Calculated properties

Crystal & Space group & Theory & Remark & Mixing energy relative to WMoPt$_{4}$ and CrMoPt$_{4}$ in the P4/mmm structure [meV per atom] \\
\hline
CrWMo2Pt8 & I4/mmm & hybrid DFT (HSE06) & doubtful: the cell and its end members may not have kept one structure & -103.1 \\